First-principles data

Pd2ZrGa in Fm-3m, neutral Zr vacancy, Zr-rich | r2SCAN meta-GGA (remark: Another defect let the crystal relax to a form that is 8 meV per atom lower, so the crystal may be unstable, though in a metal so small a gain may come from the sampling of k-points) | formation energy: 1.5 eV
rhombohedral B13C2, neutral C vacancy defect (Vac_C), under carbon-rich conditions | r2SCAN meta-GGA | formation energy: 2.1 eV
CoInSc2 in P4/mmm, neutral Co vacancy defect (Vac_Co), under cobalt-rich conditions | r2SCAN meta-GGA | formation energy: 1.3 eV
strontium gallate (SrGa2O4) in P21/c, neutral O vacancy defect (Vac_O), lattice site 4e, (x, y, z) = (0.45, 0.14, 0.47), at the O-rich chemical potential | r2SCAN meta-GGA | formation energy: 3.7 eV
AgMg2InS4 in I-42m, neutral In vacancy, In-rich | r2SCAN meta-GGA | formation energy: 5.2 eV
IrLaO5 in P-1, neutral O vacancy defect (Vac_O), 2i, frac. coords. 0.26 0.71 0.96, μ_O at the O-rich limit | r2SCAN meta-GGA | formation energy: 0.2 eV
CaO3PdSr in C2/m, neutral O vacancy defect (Vac_O), 4i, frac. coords. 0.0 0 0.28, μ_O at the O-rich limit | r2SCAN meta-GGA | formation energy: 2.9 eV
AgCuF3 in P-1, neutral Cu vacancy, site 1e at 0.5 0.5 0, Cu-rich | r2SCAN meta-GGA | formation energy: 2.6 eV
PdSn3 in Cmce, neutral Pd vacancy defect (Vac_Pd), under palladium-rich conditions | r2SCAN meta-GGA | formation energy: 1.6 eV
HfN2Ti in P4/mmm, neutral Ti vacancy defect (Vac_Ti), under titanium-rich conditions | r2SCAN meta-GGA | formation energy: 1.8 eV
nevskite (bismuth monoselenide), neutral Se vacancy defect (Vac_Se), under Se-rich growth conditions, lattice site 2d (1/3, 2/3, 0.06) | r2SCAN+rVV10 | formation energy: 2.0 eV
In2Ge2O7 in Fd-3m, neutral Ge vacancy, Ge-rich | r2SCAN meta-GGA | formation energy: 9.9 eV